First-principles data

Pb(111) on Ta-terminated tungsten carbide-structured TaN(10−11) by r2SCAN+rVV10 -> work of interfacial separation per unit area 2.23 J/m2, work of adhesion (capped at twice the metal surface energy) 0.93 J/m2, Young–Dupré contact angle 0 °, separation between the metal and substrate slabs 2.56 angstrom
Pt(001) on CaF2(110) by r2SCAN+rVV10 (remark: this method failed a lab check: a work of adhesion's change between two substrates) -> work of interfacial separation per unit area 0.64 J/m2, work of adhesion (capped at twice the metal surface energy) 0.64 J/m2, Young–Dupré contact angle 138 °